Simulation summary

* Al1 As1 B1 Sb1 (Pm): DFT-r2SCAN mixing energy relative to B2SbAs and Al2SbAs in the R3m structure 208.2 meV/atom